crystal, symmetry, system, functional, remark, result
BN, -, "Al migration by the interstitial mechanism, zinc-blende, charge +1", r2SCAN, At the highest saddle the closed shell isn't the lowest electronic state; this method missed its lab check, migration energy for three-dimensional diffusion 4.08 eV
SiC, -, "Ti migration by the interstitial mechanism, 4H, charge +2, unpaired electrons: 2", RPA+ on r2SCAN's orbitals, this method missed its lab check, diffusion barrier in the (0 0 1) plane 3.26 eV
CsErS2, P63/mmc, "vacancy-mediated cesium self-diffusion, ion charge: 1, path: the easiest", r2SCAN+rVV10 on a learned potential's paths, -, activation energy for migration 0.53 eV
polar orthorhombic HfO2, -, "vacancy-mediated oxygen self-diffusion, 2+ charge state", CCSD(T) embedded in RPA+, not checked against measurements, energy barrier of the shortest elementary jump (2.52 Å) 0.59 eV
zinc-blende SZn, -, "diffusion of interstitial tantalum, 2+ charge state, unpaired electrons: 3", RPA+ on r2SCAN's orbitals, "If the spin changes on the way, to 1 unpaired electrons, the barrier in r2SCAN could be as low as 1.21 eV; If the spin changes on the way, to 1 unpaired electrons, the barrier in HSE06 could be as low as 1.48 eV; this method missed its lab check", migration energy for three-dimensional diffusion 1.69 eV
cuprite Cu2O, -, "diffusion of interstitial nitrogen, 1- charge state", r2SCAN, "At the lowest form the closed shell isn't the lowest electronic state; In HSE06 the form with 2 unpaired electrons is 0.26 eV lower, and its own barrier is 1.32 eV", migration barrier in all three dimensions 1.20 eV
β-Ga2O3, -, "nitrogen–vacancy pair moving on the oxygen sublattice, 1- charge state", HSE06, this method missed its lab check, migration energy along the [0 1 0] direction 4.11 eV
Si, -, "H migration by the interstitial mechanism, diamond-cubic, charge +1", HSE06, -, migration energy for three-dimensional diffusion 0.51 eV
zinc-blende AlAs, -, "diffusion of interstitial oxygen, 2- charge state", r2SCAN, -, migration energy for three-dimensional diffusion 2.49 eV
ordered zinc-blende GeSi, -, "diffusion of interstitial aluminum, 1+ charge state", RPA+ on HSE06's orbitals, "At the highest saddle the closed shell isn't the lowest electronic state; If the spin changes on the way, to 2 unpaired electrons, the barrier in r2SCAN could be as low as 1.22 eV; HSE06's gap at that k-point is only 0.37 eV in one structure, and the RPA is unsure at small gaps; The program warned of gap_may_close", migration energy for three-dimensional diffusion 1.27 eV
zinc-blende GaSb, -, "diffusion of interstitial sodium, 1+ charge state", RPA+ on HSE06's orbitals, -, migration energy for three-dimensional diffusion 0.93 eV
zinc-blende SeZn, -, "diffusion of interstitial tin, neutral charge state", r2SCAN, -, migration barrier in all three dimensions 0.37 eV
bixbyite In2O3, -, "diffusion of interstitial bromine, 1- charge state", RPA+ on r2SCAN's orbitals, "In r2SCAN a form with the displaced host atom further from the guest, or the host further rearranged, lies up to 0.3 eV below the lowest compact form; this method missed its lab check", migration energy for three-dimensional diffusion 1.79 eV
zinc-blende GaP, -, "diffusion of interstitial nitrogen, 1- charge state", r2SCAN, -, migration energy for three-dimensional diffusion 1.92 eV
bixbyite O3Y2, -, "chlorine–vacancy pair moving on the oxygen sublattice, 1+ charge state", r2SCAN, "At the highest saddle the closed shell isn't the lowest electronic state; If the spin changes on the way, to 2 unpaired electrons, the barrier in r2SCAN could be as low as 2.29 eV", migration barrier in all three dimensions 2.45 eV; max. ETS over solute jumps 2.15 eV
ordered zinc-blende As2GaIn, -, "diffusion of interstitial beryllium, 2+ charge state", r2SCAN, -, migration energy in the (0 0 1) plane 0.95 eV; three-dimensional diffusion barrier (upper limit) 1.04 eV
HfSiO4, -, "C migration by the interstitial mechanism, zircon-type, charge -2", RPA+ on HSE06's orbitals, this method missed its lab check, migration energy along the [1 0 0] direction 1.12 eV
Lu2O4Sr, Cmcm, "vacancy-mediated oxygen self-diffusion, ion charge: -2, path: the easiest", HSE06 on a learned potential's paths, -, activation energy for migration 1.30 eV
tetragonal O3SrTi, -, "diffusion of interstitial germanium, 4+ charge state", RPA+ on r2SCAN's orbitals, this method missed its lab check, migration energy for three-dimensional diffusion 0.83 eV
anatase O2Ti, -, "lanthanum–vacancy pair moving on the titanium sublattice, 5- charge state", r2SCAN, -, migration energy along [1 0 0] 2.20 eV; three-dimensional diffusion barrier (upper limit) 2.30 eV
fcc Pt, -, niobium–vacancy pair moving on the platinum sublattice, r2SCAN, "The lowest form has the vacancy as far from the guest as the definition allows, so they may repel, and be kept together only by the definition", migration barrier in all three dimensions 2.20 eV; max. ETS over solute jumps 2.20 eV; diffusional activation energy 2.74 eV; single-vacancy formation energy 0.58 eV; binding energy between a solute atom and a vacancy (positive if favourable) 0.04 eV
Sr4Bi2O, I4/mmm, "Sr migration by the interstitial mechanism, charge: 2, path: the easiest", r2SCAN+rVV10 on a learned potential's paths, -, activation energy for migration 0.71 eV
zinc-blende CdTe, -, "diffusion of interstitial bromine, 1- charge state", r2SCAN, -, migration barrier in all three dimensions 0.73 eV
diamond-cubic C, -, "diffusion of interstitial gold, 1- charge state", HSE06, -, migration barrier in all three dimensions 7.49 eV